Within r²SCAN+rVV10, a surface Al atom (bonded to 3 N and F; 1.8 Å below the adsorbate-free surface's top heavy atom) beside intact adsorbed AlMe2Cl on AlN(0001) with 0.75 F per top-layer Al atom (at a coverage of 1.00/nm²) (remark: the slab has an unscreened polarization field; at best metastable, as a reacted form is lower; a bond of the surface opens) is found to have a shortest bond length Al-N of 1.86 Å, a longest bond length Al-N of 1.92 Å and a bond length Al-F of 1.91 Å.